Simulation summary

| Compound | Symmetry | Functional | Remark | Result |
|---|---|---|---|---|
| CsOsF6 | R-3m, rhombohedral | r²SCAN | - | volume per atom 19 Å³/atom |
| CuAl3As2Se2 | P-4m2 | r2SCAN+D3(BJ)-ATM | - | εs 10 |
| BeInAlTe4 | I-4, tetragonal | GGA-PBEsol | - | elastic stiffness c44 28.70 GPa; highest Gamma-point phonon wavenumber of the calculated cell 444.8 1/cm; Poisson's ratio (Voigt–Reuss–Hill average) 0.258; longitudinal sound speed in the polycrystalline material 3.447 km/s; transverse wave speed cT in a polycrystalline solid 1.968 km/s; Debye temperature from elastic constants 209.6 K |
| Ti2MnVPt4 | Cmmm | HSE | without LO-TO splitting | maximum zone-center phonon frequency (no LO-TO splitting) 297 1/cm |
| VAg3Au | Cmcm, orthorhombic | r²SCAN | not the ground state; doubtful | formation energy 0.2 eV/atom |
| Pt5SnP | P4/mmm | DFT-LDA | - | min. optical phonon freq. at Γ (imag. as negative) 54.98 1/cm |
| Ba2CuO2F | R-3m, rhombohedral | HSE | doubtful | average electron effective mass 1.23 m0 |
| SrCu4P2 | R-3m, rhombohedral | SCAN | - | N(E) within ~0.2 eV of EF 0.203 states/eV per atom |